Formula  Space group  Theory  Result
tetragonal TiPt2Ag  I4/mmm, No. 139  HSE06  lowest zone-center optical phonon frequency (negative if imaginary) 118.5 cm-1
orthorhombic ordered AlP0.25As0.75  Pmm2, No. 25  r²SCAN  lowest zone-center optical phonon frequency (negative if imaginary) 93.29 cm-1; κ_l,avg (300 K) 57.13 W/(m·K); isotropic average of the lattice thermal conductivity tensor at 300 K in the absence of isotopic disorder 57.13 W/(m·K)